First-principles data

a single Pd adatom on Au(100) was studied in r²SCAN+rVV10 (remark: this method missed its lab check on barriers), where its adatom migration barrier for hopping in the most favorable direction equals 0.948 eV and its activation energy for adatom exchange with a surface atom equals 0.369 eV.

a single Zr adatom on bare InP(110) was studied in rev-vdW-DF2 (remark: the same calculation in r2SCAN+rVV10 missed its lab check on barriers; the adatom is metastable, as it's lower once it enters or rearranges the surface; it may sink or react before it hops; it lies within the top layers, so is no ordinary adatom), where its adatom migration barrier for hopping in the most favorable direction equals 1.431 eV.

Within r²SCAN+rVV10, an isolated Ta atom adsorbed on the basal plane of single-layer 1T-HfS₂ (remark: this method missed its lab check on barriers) is found to have an adatom migration barrier for hopping in the most favorable direction of 1.101 eV.

Within RPBE, an individual Pd atom on the (0001) surface of Ti (remark: the same calculation in r2SCAN+rVV10 missed its lab check on barriers) is found to have an adatom migration barrier for hopping in the most favorable direction of 0.179 eV.